According to SevenNet-l3i5 (machine-learned potential), In3AlGaN2Sb3 (Cm) (remark: doubtful: it relaxed to a cell whose proportions differ from the given one's by over 8%) has a lowest Γ-point phonon frequency excluding acoustic modes (imaginary reported as negative) of 27.03 cm-1.